First-principles data

Q: What does DFT (r2SCAN) give for V$_{2}$NpNa$_{3}$S$_{6}$ (space group C2/m)?
A: The bandgap calculated with spin–orbit coupling (SOC) is 0.27 eV.

Q: What does DFT (r2SCAN) give for Sc2Pd9Au (space group P4/mmm)?
A: The bandgap calculated with spin–orbit coupling (SOC) is 0.00 eV.

Task: estimate the hybrid DFT (HSE06) result for AuCuY$_{2}$Ge$_{2}$ (space group P3m1).
Answer: bandgap calculated with spin–orbit coupling (SOC) 0.00 eV

Q: What does DFT (r2SCAN) give for AuLaCa (space group P-62m)?
A: The bandgap calculated with spin–orbit coupling (SOC) is 0.00 eV.

Task: estimate the DFT (r2SCAN) result for Sn$_{2}$Zn$_{3}$CuPt (space group P6$_{3}$/mmc).
Answer: bandgap calculated with spin–orbit coupling (SOC) 0.00 eV

Q: What does DFT (r2SCAN) give for AlIrFeV (space group F-43m)?
A: The bandgap calculated with spin–orbit coupling (SOC) is 0.00 eV.

Task: estimate the DFT (r2SCAN) result for IrRh$_{5}$Zr$_{6}$ (space group Immm).
Answer: bandgap calculated with spin–orbit coupling (SOC) 0.00 eV

Task: estimate the DFT (r2SCAN) result for PtY$_{4}$ (space group I-42d).
Answer: bandgap calculated with spin–orbit coupling (SOC) 0.00 eV

Task: estimate the DFT (r2SCAN) result for LaNi2SnN (space group Cmcm).
Answer: bandgap calculated with spin–orbit coupling (SOC) 0.00 eV

Q: What does DFT (r2SCAN) give for GaPtCa (space group P6$_{3}$/mmc)?
A: The bandgap calculated with spin–orbit coupling (SOC) is 0.00 eV.

Q: What does DFT (r2SCAN) give for Pd6BiSe (space group R-3m)?
A: The bandgap calculated with spin–orbit coupling (SOC) is 0.00 eV.

Q: What does DFT (r2SCAN) give for Fe$_{2}$TaY (space group P4/mmm)?
A: The bandgap calculated with spin–orbit coupling (SOC) is 0.00 eV.

Q: What does r2SCAN+rVV10 give for SnPuRb$_{2}$Te$_{4}$ (space group P2/m)?
A: The bandgap calculated with spin–orbit coupling (SOC) is 0.00 eV.

Q: What does DFT (r2SCAN) give for Os$_{2}$Pr (space group P6$_{3}$/mmc) (remark: 4f levels left out)?
A: The bandgap calculated with spin–orbit coupling (SOC) is 0.00 eV.

Q: What does hybrid DFT (HSE06) give for AuRhBaSb$_{2}$ (space group P4/nmm)?
A: The bandgap calculated with spin–orbit coupling (SOC) is 0.00 eV.

Q: What does r2SCAN+U give for BiCo2O6 (space group P-31m)?
A: The bandgap calculated with spin–orbit coupling (SOC) is 0.00 eV.